Simulation summary

RPBE predicts that N at the Σ3 (112)[1-10] symmetric tilt grain boundary (coherent twin) in bcc Mo (1.37 solute atoms per nm²) (remark: the same calculation in r2SCAN missed its lab check) has a minimum segregation energy over all sites, relative to the most stable bulk Mo site (negative if bound) of -1.34 eV.